DFT results

## Sc2S3 in C2/m, -0.5% uniaxial strain along [010]
DFT-PBE results
longest distance from S to its first shell of neighbours: 2.649 Å
mean transverse strain: 0.110 %

## InFe₃O₆ in R3
r²SCAN+rVV10 results
largest spin moment on one atom: 4.036 μB

## NbWSe₃Te in P3m1, (0001)-plane biaxial strain: +1%
vdW-DF results
density of states within about 0.2 eV of the Fermi level: 0.532 states/eV per atom

## Mo₃CrCN₃ in Pm, at a pressure of 6 GPa
DFT-PBE results
computed band gap: 0.00 eV

## Sr₂SnTiO₆ in P4/mmm, P4mm symmetry prior to optimization
DFT-PBEsol results
energy relative to the P4/mmm structure: 0.00 meV/atom

## ordered Sn₀.₅Si₀.₅O₂ in P2₁, constrained to the GeSiO₄ lattice
DFT-PBEsol results
remark: doubtful
hole mass (harmonic mean over directions): 2.583 m_e

## 1T-PtSe₂ in P3̄m1
optB88-vdW results
remark: doubtful: it relaxed to a cell whose proportions differ from the given one's by over 8%
density of states within about 0.2 eV of the Fermi level: 0.165 states/eV per atom

## Mn3Fe4Co in C2/m, +1% uniaxial strain along [100]
DFT-PBEsol results
volume: 10.9 Å³ per atom

## MnFe₂ in C2/m, (001)-plane biaxial strain: +1.5%
DFT-PBEsol results
net moment: 0.00 μB per atom

## SnSi₂Ge₃ in P3m1, uniaxially strained by +2.4% along [11̄00]
GFN1-xTB (tight binding) results
volume: 25.0 Å³ per atom

## TiSi₂O₆ in C2, uniaxially strained by +1% along [010]
DFT-r2SCAN results
hole mass (harmonic mean over directions): 2.795 m_e
energy relative to the unstrained cell: 0.037 meV/atom
uniaxial stress, positive in tension: 0.521 GPa

## KSrVO₄ in Pnma
DFT-PBE results
hole mass (harmonic mean over directions): 2.294 m_e